HfLa₂O₅ [C2/c, #15] was studied in PBE, where its energy of formation equals -3.4 eV/atom.
Within r²SCAN+rVV10, Mn2CrTe3 [P63/mcm] is found to have a spin polarisation of a current along its best direction of 0.0 %, a largest altermagnetic splitting of 0.00 eV, a mean altermagnetic splitting of 0.000 eV and a lead of the best altermagnetic order over the best other of -25.2 meV per magnetic atom.